Task: estimate the scalar-relativistic r²SCAN result for an isolated pair of neutral Mg and Cd atoms (lowest electronic state found, spin-unrestricted).
Answer: N_α − N_β at R = 0.2 Å 0.00, N_α − N_β at R = 0.25 Å 0.00, N_α − N_β at R = 0.3 Å 0.00, N_α − N_β at R = 0.35 Å 0.00, N_α − N_β at R = 0.4 Å 2 and N_α − N_β at R = 0.45 Å 2

Task: estimate the RPBE ΔSCF on r²SCAN+rVV10 geometries result for a Cl atom (bonded to B, and to Rh of the surface; one of 3 alike) of intact adsorbed BCl3 on adsorbate-free Rh(111) (adsorbed at an areal density of 1.01/nm²) (remark: not checked against measurements; at best metastable, as a reacted form is lower).
Answer: ΔE_B(Cl 2p3/2) relative to B-bonded Cl in BCl3 gas with the surface's pre-adsorption work function added -2.74 eV

Q: What does LAK on r²SCAN geometries give for an O atom (bonded to 3 Ga; 2.84 Å from the defect) at interstitial H (charge -1; as H on metal; nearest metals Ga at 1.6 Å, Zn at 2.4 Å, Ga at 3.0 Å, Ga at 3.2 Å and Zn at 3.3 Å) in amorphous Ga-Zn-O with Ga:Zn = 1:1 (remark: such values missed their lab check; a learned potential made the glass; usually not the lowest form at this charge)?
A: The ¹⁷O C_Q is -1.98 MHz.

Task: estimate the transition-state theory on r²SCAN+rVV10 result for the reaction C6H17N2Si* + H2O → SiMe2(NMe2)2 + OH* at a full inhibitor layer of bis(dimethylamino)dimethylsilane (bound by SiMe2(NMe2)2 → SiC6H17N2* + ½ H2; 2.0 per nm²) on clean molybdenum (110) surface (cell footprint 1.54 nm², gas pressure set to 10 Pa) (remark: this method missed its lab check on layers' densities and losses; includes a rearrangement of the surface; other bonds change too; the loss may only thin the layer).
Answer: log10 of the net turnover frequency in s⁻¹ at 150 °C, neglecting competing reactions -1.9, log10 of the net turnover frequency in s⁻¹ at 250 °C, neglecting competing reactions -1.4, log10 of the net turnover frequency in s⁻¹ at 350 °C, neglecting competing reactions -1.1 and log10 of the net turnover frequency in s⁻¹ at 450 °C, neglecting competing reactions -0.8

Q: What does DFT-r2SCAN give for an O atom (bonded to 3 In and 1 Zn; 2.66 Å from the defect) at interstitial H (charge -1; as H on metal; nearest metals Zn at 1.7 Å, In at 1.9 Å, Zn at 2.6 Å, Zn at 3.4 Å and Ga at 3.4 Å) in InGaZnO4 (amorphous) (remark: not checked against measurements; a learned potential made the glass; usually not the lowest form at this charge; without the cell's charged background, about 0.2 eV higher per unit of positive charge; with the core hole its sign may differ)?
A: The initial-state O 1s core-level binding energy shift relative to the O average in the defect-free film is 0.13 eV and the ΔE_B(O 1s, initial state) with respect to the same site in the defect-free cell is 0.04 eV.

Task: estimate the r²SCAN+rVV10 result for single Cr atom on free-standing monolayer 1H-MoTe2 with a single Mo vacancy (remark: not checked against measurements; a trap on the path costs more to leave; leaving the opening costs more).
Answer: activation energy for penetration of the sheet from the site where it lands 0.12 eV

Q: What does RPBE give for the H_i defect in diamond-cubic germanium (at the measured lattice, charge -1, C3v symmetry, local vibrational mode: the highest of 2, mainly a stretch of Ge-H) (remark: the cell may be too small)?
A: The harmonic vibrational frequency (64-site supercell, single k-point) is 1353 1/cm.

Task: estimate the PBE0-D3(BJ) on r²SCAN+rVV10 geometries result for the reaction Si-O + H2 → Si-H + H-O of one molecule with one Si-O bond in OSG (SiCOH) with one methyl group per Si atom (modeled as Si22C22O33H66) (one site picked for a low-lying TS, d(Si–O) = 1.64 Å, ∠Si–O–Si = 137°, attacked Si bound to 2 O + 2 C, leaving O to 2 Si) (remark: the glass is a bond-switching model).
Answer: calculated Γ-point band gap of the cell before the molecule is introduced 7.65 eV, calculated reactant-state energy gap of the cell at the Gamma point (molecule alongside) 7.75 eV, calculated zone-centre energy gap of the cell at the reaction's saddle point 6.58 eV and calculated Γ-point band gap of the product supercell 7.91 eV

Task: estimate the PBEsol (partly with r²SCAN force constants) + T-matrix and Boltzmann transport result for Mo on Al's site in wurtzite AlN (P63mc) (charge +1, 2 unpaired electrons, no free-carrier scattering, 1e20 defects/cm³, averaged over directions) (remark: the same calculation in r2SCAN missed its lab check on dopants that give free carriers; the defect's scattering is probably a little low; leaves out scattering by the defect's spin or reorientation).
Answer: 300 K lattice thermal conductivity with phonon MFPs boundary-limited to 20 nm 27.6 W m⁻¹ K⁻¹, 300 K lattice thermal conductivity with phonon MFPs boundary-limited to 100 nm 54.8 W m⁻¹ K⁻¹ and 300 K lattice thermal conductivity with phonon MFPs boundary-limited to 1000 nm 82.5 W m⁻¹ K⁻¹

Q: What does CCSD(T)//ωB97X-D3(BJ) give for the gas-phase dissociative ionization e⁻ + Sn(NH2)4 → Sn(NH2)3⁺ + NH2 + 2 e⁻ (remark: not checked against measurements; a structure keeps a stray imaginary mode)?
A: The 0 K thermochemical threshold energy is 9.80 eV.

Task: estimate the CCSD(T)//ωB97X-D3(BJ) result for dissociative electron attachment to gas-phase NClBr yielding Cl⁻ and NBr (remark: not checked against measurements).
Answer: 0 K thermochemical threshold energy -1.52 eV

Q: What does DFT-r2SCAN give for an In atom (bonded to 6 O; to 5 O without the defect; 2.55 Å from the defect) at interstitial H (charge -1; as a hydroxyl; nearest metals In at 2.4 Å, In at 2.5 Å, In at 2.6 Å, In at 2.8 Å and In at 3.1 Å) in In2O3 (amorphous) (remark: not checked against measurements; a learned potential made the glass; the structure isn't a minimum in HSE06; metals trap two of the electrons, and in HSE06 such forms are almost never as stable as charge +1; includes a lasting rearrangement of the glass; without the cell's charged background, about 0.2 eV higher per unit of positive charge; with the core hole its sign may differ)?
A: The initial-state In 1s core-level binding energy shift relative to the In average in the defect-free film is 0.15 eV and the ΔE_B(In 1s, initial state) with respect to the same site in the defect-free cell is 0.18 eV.

Q: What does r²SCAN + T-matrix and Boltzmann transport give for the In_Si defect in 4H-silicon carbide (4H polytype, Si(h) site, q = -1, no phonon-carrier scattering, defect concentration 1×10²⁰ cm⁻³, directionally averaged) (remark: this method missed its lab check on dopants that give free carriers; the defect's scattering is probably a little low)?
A: The κ_L (300 K, defect IFC perturbation only) is 318 W m⁻¹ K⁻¹.

Q: What does r²SCAN+rVV10//rev-vdW-DF2 give for NH3 adsorbed on Al-terminated γ-TiAl(110) (remark: the same calculation in rev-vdW-DF2 missed its lab check on binding energies; the slab's lower magnetic state isn't used)?
A: The harmonic free energy of adsorption at 10 Pa and 200 °C is 0.11 eV, the harmonic free energy of adsorption at 10 Pa and 300 °C is 0.32 eV and the harmonic free energy of adsorption at 10 Pa and 400 °C is 0.53 eV.

Task: estimate the r²SCAN+rVV10 result for RuO4 adsorbed on a bare TiSi2 (C54) (001) slab (associative (non-dissociative) adsorption at 0.64 nm⁻²) (remark: partly dissociated, with a bond stretched by over 18%; the thin slab distorts; the surface is metastable, as it has a lower form; at best metastable, as a reacted form is lower in r2SCAN+rVV10; a bond of the surface opens; some Bader basins are ill defined).
Answer: net QTAIM charge of the adsorbate -4.30 e

Q: What does PBEsol on rescaled r²SCAN geometries give for a free-standing (110) nanofilm (thickness 1.82 nm) of nickel monoaluminide (Pm-3m) (9-atomic-layer film with current flowing along [001] at 300 K) (remark: not checked against measurements)?
A: The ballistic conductance per unit width is 23.6 G₀/nm, the ballistic electrical conductance divided by cross-section area is 1.00 ×10¹⁵ S/m², the ballistic G/A as a fraction of the bulk value is 1.01 and the bulk-normalized conductivity (CRTA, same τ as bulk) is 0.852.

Task: estimate the r²SCAN-D4//ωB97X-D3(BJ) result for the gas-phase ion-pair formation e⁻ + IrCp(PF3) → IrCp⁺ + PF3⁻ + e⁻ (remark: not checked against measurements; a ground state's spin is unsure).
Answer: 0 K thermochemical threshold energy 9.84 eV

Q: What does vdW-DF2 give for SiH3(NMe2) adsorbed on Ir(111), with a quarter layer of O in fcc hollows (2×2) (coverage 0.98 per nm², reacted: split into SiC2H7N (on Ir and O), H (on Ir) and OH (with O from the surface, unbound), 2 Si-H bonds opened) (remark: not checked against measurements; other products may be lower)?
A: The energy of reactive adsorption from the gas phase, negative for exothermic adsorption is -2.73 eV.

Task: estimate the DFT-PBEsol result for the Ni adatom on Ni/Si-terminated δ-Ni2Si(001) (most stable bulk-truncated termination) (remark: not checked against measurements; this ideal face wouldn't be stable in equilibrium).
Answer: effective formation energy at 300 °C relative to the stoichiometric bulk crystal -0.10 eV

Q: What does binary-encounter-Bethe (BEB) theory on Hartree-Fock orbitals with an ωB97M-V threshold give for gaseous GaMe2(StBu) (name: (tert-butanethiolato)dimethylgallium) (remark: not checked against measurements)?
A: The electron-impact ionization rate constant (Maxwellian EEDF, T_e = 2 eV) is 6.8e-16 m³/s, the electron-impact ionization rate constant (Maxwellian EEDF, T_e = 3 eV) is 5.1e-15 m³/s, the electron-impact ionization rate constant (Maxwellian EEDF, T_e = 5 eV) is 3.2e-14 m³/s and the electron-impact ionization rate constant (Maxwellian EEDF, T_e = 10 eV) is 1.6e-13 m³/s.

Task: estimate the ωB97X-D3(BJ) result for the reactant complex of the gas-phase reaction Si(CH3)2(N(CH3)2)2 + cyclo[OSiH2OSiH2OSiH2] → Si(CH3)2(N(CH3)2)(OSiH2OSiH2OSiH2N(CH3)2) (singlet; second reactant: a molecular model of a siloxane ring of three Si; surface modeled: silica).
Answer: relative entropy at 298 K and 1 bar (vs. separated reactants) -202.7 J/(mol K) and net Hirshfeld charge on the first reactant moiety 0.24 e

Task: estimate the CCSD(T)//ωB97X-D3(BJ) result for fragmentation of a free NbCl molecule into the Nb⁻ anion and atomic chlorine upon electron capture (remark: not checked against measurements; an atom's spin-orbit lowering may be too small).
Answer: 0 K thermochemical threshold energy 3.66 eV

Task: estimate the B3LYP-D4/C-PCM result for Si–H oxidation in Si(SiH3)2F–H (Si cluster model) by H2O2(aq) (3 more waters included explicitly, 1 mol dm⁻³ etchant, oxidation proceeds stepwise) (remark: this method missed its lab check).
Answer: free-energy increase ΔG at 25 °C between the two states identified by ωB97M-V as setting the barrier 95.2 kJ/mol

Task: estimate the r²SCAN+rVV10 result for a freestanding corundum-type Al2O3 (α phase, R-3c) nanosheet with (10-10) faces and a thickness of 8 cation layers (indexed on a 4.8 × 4.8 × 13.0 Å cell, 2×1 cell, bare, doped with 2 Mg for Al and 1 O vacancy per 123 Å² cell, dopants in the outermost cation layer) (remark: this method missed its lab check).
Answer: segregation energy from the film's middle (negative if favorable) -0.697 eV per Mg

Task: estimate the r²SCAN ΔSCF on r²SCAN+rVV10 geometries result for a C atom (in C10H18HfNO; bonded to H, 2 C and Hf; one of 5 alike) of the adsorbed product of the step O-Hf(C5H5)(NMe2)2* + iPrOH → O-Hf(C5H5)(NMe2)(OiPr)* + HNMe2 (earlier: HfCp(NMe2)3 binds at O-H and loses NMe2 as HNMe2) on α-cristobalite SiO2(101) surface with 4.9 single silanol groups per nm² (adsorbed at an areal density of 0.61/nm²) (remark: not checked against measurements; the product may have lower forms).
Answer: C 1s CLS (zero at C attached to H, 2 C and Hf in gas-phase Hf(C5H5)(NMe2)3) 0.31 eV, initial-state part of the C 1s shift (relative to C bonded to H, 2 C and Hf in gaseous HfCp(NMe2)3) 0.80 eV and final-state (screening) part of the C 1s shift (relative to C bonded to H, 2 C and Hf in gaseous HfCp(NMe2)3) -0.49 eV

Q: What does PBE0-D3(BJ) give for gaseous BiMe2(tBu)?
A: The μ is 0.19 D, the ε_HOMO is -6.23 eV, the calculated HOMO-LUMO energy gap is 5.98 eV, the ZPVE is 504.8 kJ/mol, the standard absolute molar entropy, 298 K is 452 J/(mol K) and the harmonic wavenumber of the strongest infrared band is 3004 1/cm.

Task: estimate the rev-vdW-DF2 result for HfCp2Me2 adsorbed on bare β-Mo2N(001) (associative (non-dissociative) adsorption at 0.69 nm⁻²) (remark: partly dissociated, with a bond stretched by over 18%; the surface is metastable, as it has a lower form).
Answer: length of the shortest adsorbate-to-surface Hf-Mo bond 2.89 Å

Q: What does vdW-DF-cx give for the hcp Ru(0001) / one sheet of 2H-MoS2 / hcp Ru(0001) junction (bottom to top, 4:3:4 surface-cell match, max strain 1%, close-packed rows of each layer rotated 30° then 30° from the layer below, zigzag rows for the sheet) (remark: the same calculation in r2SCAN missed its lab check; an idealized interface)?
A: The work of adhesion (between the 2H-MoS2 and the upper Ru) is 1.88 J/m².

Task: estimate the HSE06 on r²SCAN+rVV10 geometries result for a free-standing (001) film of 5 cation layers cut from θ (C2/m) Al2O3 (indexed on a 11.8 × 2.9 × 5.6 Å cell, bare) (remark: this method missed its lab check; the k-mesh can miss a band edge).
Answer: ionisation energy from the bulk band edge (face with the higher vacuum level) 9.35 eV and ionization energy (IE) from the bulk VBM to the lower of the two faces' vacuum levels 9.00 eV

Task: estimate the DD-PBE0 on r²SCAN+rVV10 geometries result for TiO2 in its rutile form ((101) epitaxy on WO2, misfit fully accommodated elastically, film symmetry P1) (remark: not checked against measurements).
Answer: calculated bandgap energy 3.5 eV

Q: What does RPBE give for a single Mo adatom on Co(0001) with Zr in a quarter of its top layer (remark: functionals disagree on its spin; the added element's arrangement is assumed)?
A: The nearest-neighbour distance to Co at the preferred adsorption site is 2.26 Å, the height above the topmost atom of the clean surface at the most stable adsorption site is 1.14 Å, the atoms-in-molecules (AIM) charge at the lowest-energy site is -0.10 e and the magnitude of the adatom's Hirshfeld magnetic moment (spin only) at the lowest-energy site is 0.44 μ_B.

Task: estimate the B2GP-PLYP-D3(BJ)//ωB97X-D3(BJ) result for TiH2Cl2 → TiH2Cl + Cl (gas phase) (remark: not checked against measurements).
Answer: bond dissociation energy (BDE) at 0 K 4.42 eV